compound; space group; theory; result
rhombohedral YIn3Se6; R3, No. 146; DD-RSH-CAM with spin-orbit coupling; calculated band gap 1.17 eV
tetragonal Ta4SiS2; I4/mcm, No. 140; r²SCAN; formation energy -0.40 eV/atom